Computed values

Q: What does PBEsol on r²SCAN+rVV10 geometries give for TiO₂:Y (rutile, 2 Y_Ti + 1 V_O in 8 f.u.) (energetically preferred among the configurations studied, free of stress, space group No. 44 (Imm2), a ≤ b (ideal rutile host axes)) (remark: not checked against measurements)?
A: The mean O Born charge Z* parallel to a is -2.60 e, the average Born effective charge of O along the b axis is -2.60 e and the site-averaged BEC of O along c is -2.99 e.

Task: estimate the PBEsol on r²SCAN+rVV10 geometries result for perovskite SrTiO₃ with 1 In and 1 Ta both substituting for Ti per 8 formula units (stress-free P1 cell, most stable ordering found, pseudocubic frame with a ≤ b ≤ c) (remark: not checked against measurements; functionals give different space groups).
Answer: mean O Born charge Z* parallel to a -3.02 e, average Born effective charge of O along the b axis -3.01 e and site-averaged BEC of O along c -2.86 e

Q: What does PBEsol on r²SCAN+rVV10 geometries give for rock-salt MgO with 1 Ba for Mg in 16 formula units (stress-free, space group Im-3m, pseudocubic axes a ≤ b ≤ c) (remark: not checked against measurements)?
A: The mean O Born charge Z* parallel to a is -2.05 e, the average Born effective charge of O along the b axis is -2.05 e and the site-averaged BEC of O along c is -2.05 e.

Q: What does PBEsol on r²SCAN+rVV10 geometries give for rutile TiO2 with 1 Al for Ti and 1 interstitial H in 8 formula units (lowest arrangement found, (001) film at 0% biaxial strain, space group P1, the ideal rutile cell's axes a ≤ b) (remark: not checked against measurements)?
A: The mean O Born charge Z* parallel to a is -2.77 e, the average Born effective charge of O along the b axis is -2.84 e, the site-averaged BEC of O along c is -3.30 e, the mean H Born charge Z* parallel to a is 0.75 e, the average Born effective charge of H along the b axis is 0.59 e and the site-averaged BEC of H along c is 0.46 e.